## V2Pt3Se5Te5 (Cm, monoclinic)
r2SCAN+D3(BJ) results
net magnetic moment: 0.15 μB per atom